Simulation summary

BeZn₃O₄ in Pmn2₁ by r2SCAN => volume 10.3 Å³ per atom
Y₂CBr₂ in R-3m by r2SCAN+rVV10 => volume 23.6 Å³ per atom